First-principles data

(111) cubic Rh3Ti surface (space group Pm-3m), 8.8 Å film by r2SCAN => work function 4.70 eV
(11-20) trigonal TiW2SiC4 surface (space group P3m1), 6.4 Å film by optPBE-vdW (remark: doubtful: the cells may differ in a second way, such as a distortion that only some of them made, so their differences needn't come from the stated change) => work function 4.72 eV
InPt2Mg, (100) thin film, about 8 Å thick ({110} on the underlying tetragonal axes), with Cd for the outermost In by PBEsol => work function 4.30 eV
(10-10) hexagonal InAuNi2 surface (space group P6mm), 5.8 Å film by HSEsol => work function 4.39 eV